stack of amorphous SiO2 on β-Ga2O3(-201), interface #1 by DFT (r2SCAN) (remark: one small model of the interface; the same calculation in HSE06 missed its lab check) -> valence band offset (VBM of β-Ga2O3 less that of amorphous SiO2) 0.87 eV, conduction band offset (CBM of amorphous SiO2 less that of β-Ga2O3) 2.47 eV
F dopant in an interstitial position at the Σ5 [001](310) symmetric tilt grain boundary in IrAl of CsCl type, 1 solute atom per 0.85 nm² by DFT (PBEsol) (remark: not checked against measurements) -> segregation energy at the most stable site, relative to an interstitial site in bulk IrAl (negative = favourable) -3.87 eV
Mo(NH<sub>2</sub>)(OH)/β-Mo<sub>2</sub>N(001) (mixed Mo/N termination) by r2SCAN+rVV10//rev-vdW-DF2 (remark: the same calculation in rev-vdW-DF2 missed its lab check; the program warned about an electronic state) -> formation energy referenced to solid Mo and gas-phase NH<sub>3</sub>, H<sub>2</sub>O and H<sub>2</sub> -1.65 eV
bare AlN(10-10), surface Al atom (bonded to 3 N, and to F of the adsorbate; level with the adsorbate-free surface's top heavy atom; Al-N 1.81 to 1.90 Å, Al-adsorbate F 1.82 Å; one of 2 alike) beside intact adsorbed WF6, coverage 1.08 per nm² by r2SCAN on r2SCAN+rVV10 geometries (remark: partly dissociated, with a bond stretched by over 18%; at best metastable, as a reacted form is lower) -> Bader atomic charge q(Al) in the electronic ground state 2.42 e, Bader charge of Al with the core hole (hole charge included) 2.73 e, difference between the highest and lowest initial-state Al 2p3/2 shifts of like atoms 0.22 eV
the gas-phase dissociative electron attachment e⁻ + TiCl3(NHtBu) → TiCl2(NHtBu)⁻ + Cl by r2SCAN-D4//ωB97X-D3(BJ) (remark: not checked against measurements) -> thermodynamic threshold (T = 0 K) 3.27 eV
TiBr₄* + AlCl₃* -> AlBrCl₃* + TiBr₃* on γ-TiAl(110) with Al termination by harmonic transition-state theory on rev-vdW-DF2 (remark: this method missed its lab check on barriers; close to its periodic image, so may depend on the cell's size; further bonds break past the saddle) -> lg(k<sub>f</sub>/s⁻¹) at 200 °C, site-normalised, unit coverages 3.1, lg(k<sub>f</sub>/s⁻¹) at 300 °C, site-normalised, unit coverages 4.7, lg(k<sub>f</sub>/s⁻¹) at 400 °C, site-normalised, unit coverages 5.8, 300 °C reverse rate constant per site at unit coverages, log10(k/s⁻¹) 9.5
asymmetric Σ9 [1-10] tilt boundary in face-centred cubic rhodium with boundary plane (5 5 11) in one grain and (1 1 13) in the other by RPBE (remark: the same calculation in r2SCAN missed its lab check; may depend on the cell's size) -> σ<sub>GB</sub> (grain boundary energy) 1.065 J m⁻²
an O vacancy in a stack of amorphous Al2O3 between Ru(0001) electrodes, 2.1 Å from the electrode's outer plane at interface 1, at a site bonded to 2 Al + 1 Ru, 10.5×10¹³ per cm² by DFT (PBEsol) (remark: one site in one model) -> ΔN<sub>Bader</sub> of the electrode due to the defect (positive for electrons gained) 1.06
bare Ru(0001), reaction [C4H9S]* + MoO2Cl2 → Cl* + [C4H9S]MoO2Cl* at a full inhibitor layer of butanethiol (bound by BuSH → C4H9S* + ½ H2; 5.7 per nm²), 1.57 nm² cell, gas at 10 Pa by transition-state theory on rev-vdW-DF2//r2SCAN+rVV10 (remark: not checked against measurements; from a constrained structure, not a true saddle; the separated products may be too high; the top may be a constrained point on the way into the layer; with estimated vibrations) -> log10 of the net rate per site in s⁻¹ at 250 °C, ignoring competing reactions -23.4, log10 of the net rate per site in s⁻¹ at 400 °C, ignoring competing reactions -18.3, log10 of the net rate per site in s⁻¹ at 550 °C, ignoring competing reactions -15.0
zinc blende AlP, Sn replacing Al, charge state +1, free-carrier scattering neglected, defect concentration 1 × 10²⁰ cm⁻³, T = 300 K, RTA by PBEsol (partly with r2SCAN force constants) + T-matrix and Boltzmann transport (remark: the same calculation in r2SCAN missed its lab check on dopants that give free carriers; the defect's scattering is probably a little low) -> 50% accumulation frequency of the lattice thermal conductivity 3.3 THz, Λ<sub>ph</sub> at 50% cumulative κ<sub>ph</sub> 80 nm
Ir (Fm-3m), freestanding 0.89 nm thick membrane with (111) surface orientation, made, 4 ML thick by PBEsol + non-self-consistent spin-orbit coupling on rescaled r2SCAN geometries -> N(E<sub>F</sub>) 0.909 states/(eV atom)
rocksalt-structured ZnO with substitutional Be at a cation fraction of 4.17%, fully relaxed, single Zn<sub>46</sub>Be<sub>2</sub>O<sub>48</sub> SQS by r2SCAN+rVV10 -> effective coordination number of zinc 5.9, average bond length of Zn 2.122 angstrom, effective coordination number of beryllium 3.0, average bond length of Be 1.612 angstrom, effective coordination number of oxygen 5.2, average bond length of O 2.058 angstrom
cubic CaF<sub>2</sub>, N replacing F by DD-RSH-CAM -> nearest-neighbour distance d<sub>NN</sub> of N (neighbour: F), charge +1 1.44 angstrom, N off-site displacement, q = +1 1.08 angstrom, nearest-neighbour distance d<sub>NN</sub> of N (neighbour: Ca), charge 0 2.44 angstrom, N off-site displacement, q = 0 0.00 angstrom, nearest-neighbour distance d<sub>NN</sub> of N (neighbour: Ca), charge -1 2.29 angstrom, N off-site displacement, q = -1 0.00 angstrom
the reaction cyclo[C(CHCH2)CHCHCHCHCH]* + O* → cyclo[C(CHCH)CHCHCHCHCH]* + OH* on Mo(321) by harmonic transition-state theory on RPBE//rev-vdW-DF2 -> lg(k<sub>f</sub>/s⁻¹) at 200 °C, site-normalised, unit coverages -2.8, lg(k<sub>f</sub>/s⁻¹) at 300 °C, site-normalised, unit coverages 0.0, lg(k<sub>f</sub>/s⁻¹) at 400 °C, site-normalised, unit coverages 2.0, 300 °C reverse rate constant per site at unit coverages, log10(k/s⁻¹) 3.5
bare α-Al2O3(0001), surface Al atom (bonded to 6 O; 0.7 Å below the adsorbate-free surface's top heavy atom) beside the adsorbed product of the step SiMe3Cl → SiMe3* + Cl*, coverage 0.73 per nm² by r2SCAN on r2SCAN+rVV10 geometries (remark: the product may have lower forms) -> Bader atomic charge q(Al) in the electronic ground state 2.49 e, Bader charge of Al with the core hole (hole charge included) 2.92 e
a regular O atom near the interface of amorphous SiO2 on amorphous InGaZnO4, 1.5 Å into the amorphous SiO2 from interface 2, total charge +1, reaction: among the atoms of O-H, a step that breaks Ga-O, Zn-O, Zn-O and O-H and forms Ga-O and O-H by hybrid DFT (HSE06) (remark: one path at one site in one model; a more direct path may be much lower; an end point may not be fully relaxed; more than one step, with one saddle converged; not checked against measurements) -> reverse activation energy 1.03 eV
amorphous In-Ga-Zn-O (In:Ga:Zn = 3:2:1), O atom (bonded to 4 In; 3.21 Å from the defect) at an O vacancy holding two H (charge 0; as two H on metals; the missing O was bonded to 2 In, 1 Ga and 1 Zn; nearest metals Zn at 1.9 Å, Ga at 2.1 Å, In at 2.5 Å, In at 3.1 Å and In at 3.6 Å) by HSE06 on r2SCAN geometries (remark: such values missed their lab check; a learned potential made the glass) -> NQCC C_Q for ¹⁷O 2.42 MHz
amorphous In-Ga-Zn-O (In:Ga:Zn = 4:1:1), O atom (bonded to 4 In; 3.72 Å from the defect) at interstitial H (charge -1; as H on metal; nearest metals In at 1.8 Å, In at 2.5 Å, In at 2.9 Å, Zn at 3.3 Å and Zn at 3.5 Å) by HSE06 on r2SCAN geometries (remark: such values missed their lab check; a learned potential made the glass; usually not the lowest form at this charge; includes a lasting rearrangement of the glass) -> NQCC C_Q for ¹⁷O 2.86 MHz
CuS<sub>2</sub> (Pnnm), r2SCAN-optimized geometry with lattice parameters c < a < b by hybrid DFT (HSE06) -> Sharvin conductance per unit area through the (001) plane 0.584 ×10¹⁵ S/m², Sharvin conductance per unit area through the (100) plane 0.710 ×10¹⁵ S/m², Sharvin conductance per unit area through the (010) plane 0.491 ×10¹⁵ S/m², Sharvin conductance per unit area through the (110) plane 0.663 ×10¹⁵ S/m², Sharvin conductance per unit area through the (101) plane 0.615 ×10¹⁵ S/m², Sharvin conductance per unit area through the (011) plane 0.586 ×10¹⁵ S/m²
β-Si<sub>3</sub>N<sub>4</sub>(0001) with a mixed termination of 6.0 NH<sub>2</sub> nm⁻² and 6.0 NH nm⁻², etch step (*N)2(*NH)Ge(NH2) + HF(g) → (*N)2(*NH)GeF + NH3(g) (HF replacing NH2; Ge in place of the reacting Si atom), 1.50 nm² supercell by HSE06-D3(BJ)//r2SCAN+rVV10 with a ωB97M-V cluster correction (remark: r2SCAN+rVV10 missed its lab check on barriers; a higher saddle may lie on the way; the saddle covers only a later part of the step) -> forward barrier from the adsorbed state 0.97 eV, barrier height relative to the separated reactants 0.29 eV
the aqueous cleavage of the As-O bond of As(OH)2-OAs(OH)2 (a cluster model of the native oxide of a III-V compound of As) by acid hydrolysis with H3O⁺, 3 further explicit waters, etchant at 1 mol/L, associative path by ωB97M-V/C-PCM//B3LYP-D4 (remark: this method missed its lab check; probably too high, as the hydronium must stay beside the bond) -> Gibbs energy change ΔG for forming the prereaction complex from the separated reactants at 25 °C 15.6 kJ mol⁻¹, G(adduct intermediate) − G(separated reactants) at 25 °C 67.0 kJ mol⁻¹, G<sub>rel</sub> of the product complex (25 °C, reference: infinitely separated reactants) 29.1 kJ mol⁻¹
CO<sub>2</sub>(a) → CO(a) + O(a) on NiSi(111)-Ni/Si by harmonic transition-state theory on optB88-vdW//rev-vdW-DF2 (remark: the same calculation in rev-vdW-DF2 missed its lab check on barriers) -> log₁₀ of the forward rate constant k<sub>f</sub> (s⁻¹) at 200 °C 8.1, log₁₀ of the forward rate constant k<sub>f</sub> (s⁻¹) at 300 °C 9.1, log₁₀ of the forward rate constant k<sub>f</sub> (s⁻¹) at 400 °C 9.8, 300 °C reverse rate constant per site at unit coverages, log10(k/s⁻¹) 2.7, log10 of the fraction of gas-phase collisions with the surface that lead to reaction at 300 °C 0.0
amorphous form of InGaZnO<sub>4</sub>, O atom (bonded to 3 In; 3.30 Å from the defect) at an O vacancy (charge 0; the missing O was bonded to 3 In and 1 Zn; nearest metals Zn at 1.6 Å, In at 1.6 Å, In at 2.3 Å, In at 2.5 Å and Ga at 3.6 Å) by HSE06 on r2SCAN geometries (remark: such values missed their lab check; a learned potential made the glass) -> NQCC C_Q for ¹⁷O 5.16 MHz
hydroxylated m-HfO<sub>2</sub>(-111) (2.3 terminal OH nm⁻², 2.3 bridging OH nm⁻²), reaction O-Hf(C5H5)(NMe2)2* + O3 → O-Hf(C5H5)(NMe2)(NMeCH2-OOOH)* (oxidant's insertion; following O-H* + HfCp(NMe2)3 → O-Hf(C5H5)(NMe2)2* + HNMe2; the grafted Hf is bonded to two O of the surface), surface cell area 1.31 nm² by RPBE//r2SCAN+rVV10 (remark: not checked against measurements; a barrierless path may exist; a higher saddle may lie on the way; one determinant describes ozone poorly) -> transition state energy with respect to the isolated reactants 0.30 eV, reverse activation energy 1.66 eV